First-principles data

r2SCAN meta-GGA run on Ti₂Pd₂In [P4₂/mnm, tetragonal] finished: V/N = 17 Å3/atom